| formula | symmetry | theory | remark | magnetic moment [μB/atom] |
|---|---|---|---|---|
| Cu₂O₆SeTi | Pbcm | r2SCAN+rVV10 | - | 0.00 |
| Co2Sb2Se5 | P2/m | r2SCAN+rVV10 | the magnetic order is undecided | 0.11 |
| BaBi₂Ge | I4̄2d | r2SCAN+rVV10 | - | 0.00 |
| Mn₃MoN₄ | I4̄3m | r²SCAN | - | 0.00 |
| BaMo2O4 | P21212 | r2SCAN+U | - | 0.00 |
| CFeY | Imma | r²SCAN | - | 0.00 |
| Co₂N₅TaZr₂ | C2/m | r²SCAN | - | 0.00 |
| Sc2Ge2N4Se | Amm2 | r2SCAN+rVV10 | - | 0.00 |
| Ag₂Cl₆Ni | C2/m | r2SCAN+U | - | 0.00 |
| Cd₃Fe₇GaMnS₁₆ | C2 | r²SCAN | - | 0.00 |
| AuScTe₃ | Pnma | r2SCAN+rVV10 | - | 0.00 |
| Fe₂Ga₂Ge₃ | P4̄m2 | r²SCAN | - | 0.61 |